formula & system & functional & remark & Pt Bader charge (ground state) [e] & final-state partial charge on Pt from Bader analysis, including the charge of the core hole [e] \\
\hline
adsorbate-free Pt (111) facet & surface Pt atom (bonded to 9 Pt, and to Si of the adsorbate; 0.1 Å above the adsorbate-free surface's top heavy atom) beside the adsorbed product of the step SiH4 → SiH3* + H*, surface concentration Γ = 0.94 nm⁻² & r2SCAN on r2SCAN+rVV10 geometries & the program warned about the relaxation's electronic state; the product may have lower forms & -0.56 & -0.45 \\